Calculated properties

Q: What does r²SCAN give for single-layer GaInSSe2 with the α-In2Se3 structure, layer sequence Se–Ga–S–In–Se from the bottom (ref. polar phase with the 4-coordinated metal on the bottom, AbCaB stacking with both metals 6-coordinated and the central anion centred, polar-phase lattice constant) (remark: not checked against measurements)?
A: The ΔE relative to the polar phase is 777.64 meV per 5-atom cell.

Task: estimate the GGA-PBEsol result for monolayer α-In2Se3-type GaInSe3 whose planes run Se, Ga, Se, In, Se from the bottom (vs. polar structure (tetrahedral metal below), oppositely polarized structure, lattice relaxed separately) (remark: not checked against measurements).
Answer: ΔE relative to the polar phase 343.15 meV per 5-atom cell

Q: What does DFT-LDA give for single-layer AlGaSeTe2 with the α-In2Se3 structure, layer sequence Te–Al–Se–Ga–Te from the bottom (ref. polar phase with the 4-coordinated metal on the bottom, AbCaB stacking with both metals 6-coordinated and the central anion centred, polar-phase lattice constant) (remark: not checked against measurements; the gap closes away from the polar form, so it's sensitive to the k-mesh; the polar form is unstable)?
A: The ΔE relative to the polar phase is 258.61 meV per 5-atom cell.

Q: What does r2SCAN+rVV10 give for an α-In2Se3-type monolayer of Ga2SSe2 (S-Ga-Se-Ga-Se from the bottom) (the polar form is the one with its fourfold metal below, in a form that is polar, but stacked as AbBaC, on the polar form's lattice) (remark: not checked against measurements)?
A: The ΔE relative to the polar phase is 2.40 meV per 5-atom cell.

Q: What does r²SCAN give for single-layer GaInSeTe2 with the α-In2Se3 structure, layer sequence Te–Ga–Se–In–Te from the bottom (ref. polar phase with the 4-coordinated metal on the bottom, AbCaB stacking with both metals 6-coordinated and the central anion centred, polar-phase lattice constant) (remark: not checked against measurements; the gap closes away from the polar form, so it's sensitive to the k-mesh)?
A: The ΔE relative to the polar phase is 865.38 meV per 5-atom cell.